{"formula": "interstitial H in amorphous In-Ga-Zn oxide (In:Ga:Zn = 2:1:1)", "case": "171-atom sample no. 3", "xc": "HISS", "remark": "a learned potential made the glass; not checked against measurements", "thermodynamic transition level (+1/-1) below E_C (most favorable site per charge state, only hydride configurations at q = -1) [eV]": -0.75, "energy of the conduction band minimum relative to the (+1/-1) transition level, between each charge state's most favourable site [eV]": -0.58}
{"formula": "amorphous InGaZnO4 (quenching rate = 3 K/ps) with one O atom replaced by F", "case": "host O site with Ga/Zn/Zn/In neighbours originally at 1.88/2.02/2.10/2.29 Å", "xc": "DD-PBE0", "remark": "a learned potential made the glass; not checked against measurements; one site in one model; the ion has left its site, so it's more like an interstitial near a neutral vacancy", "trap depth E_c − E_t (-/+) [eV]": -0.36}
{"formula": "F occupying the oxygen site in amorphous 10:1:1 In-Ga-Zn oxide", "case": "O site originally coordinated by Ga (1.86 Å) and three In (2.18, 2.24 and 2.28 Å)", "xc": "HISS", "remark": "a learned potential made the glass; not checked against measurements; one site in one model; includes a lasting rearrangement of the glass", "trap depth E_c − E_t (-/+) [eV]": -0.59}
{"formula": "F on O's site in amorphous In-Ga-Zn oxide (In:Ga:Zn = 2:2:1)", "case": "mean over sites", "xc": "HSE", "remark": "a learned potential made the glass; not checked against measurements; some sites trap no further electrons; some of its traps are shallow in r2SCAN, and may ionise in a larger cell", "trap depth E_c − E_t (-/+) [eV]": -0.68}